Simulation summary

zincblende gallium monoarsenide [F-43m], gallium monovacancy / r2SCAN with HSE06 band edges / (2-/-) charge transition level above the VBM: 0.53 eV / (2-/-) charge transition level below the CBM: 0.83 eV / (3-/2-) charge transition level above the VBM: 0.69 eV / (3-/2-) charge transition level below the CBM: 0.66 eV
trigonal CaBr2·6H2O [P321], lanthanum replacing calcium / r2SCAN+rVV10 with HSE06 band edges (remark: further charges may be stable) / no. of unpaired e⁻ (charge +1): 0.00 / no. of unpaired e⁻ (charge 0): 1
Ba3(AsO4)2 [R-3m], interstitial As, in the growth that favours it most / r2SCAN with HSE06 band edges / E_f(q = -3, EF = E_VBM): 17.74 eV
triclinic CuRb4Si2O7 [P-1], (1 -2 1) slab, terminated by O (out of SiO) over Si (out of SiO) and RbO, from the bulk band edges / DFT (r2SCAN) / E_vac − E_CBM: 2.06 eV
orthorhombic calcium vanadium antimonide CaV3Sb4 [Fmmm], (1 1 1) slab, terminated by Sb over Ca, Sb and V / DFT (r2SCAN) / electron work function: 3.86 eV
β-gallium sesquioxide, zinc replacing gallium paired with beryllium replacing gallium / DFT (r2SCAN) (remark: the host may rearrange around Be_Ga–Zn_Ga(+2)) / E_bind (isolated defects minus complex) for (Be_Ga–Zn_Ga) (q = +2) from Be_Ga (q = +1) + Zn_Ga (q = +1): -0.01 eV
tetragonal yttrium tin telluride Y4SnTe3 [I4/mmm], (1 0 1) slab, terminated by YTe over YTe and YSn and, on the other side, terminated by YTe over YSn / r2SCAN+rVV10 / surface energy γ̄ (mean of top and bottom surfaces): 0.88 J m-2 / directionally averaged mean tensile surface stress f: 0.9 N/m
double perovskite TaInSr2O6, strontium antisite on the indium site, in the growth limit that most favours this defect / r2SCAN with HSE06 band edges (remark: further charges may be stable) / E_f(q = +1, EF = E_VBM): 1.84 eV / E_f(q = 0, EF = E_VBM): 1.92 eV / E_f(q = -1, EF = E_VBM): 3.05 eV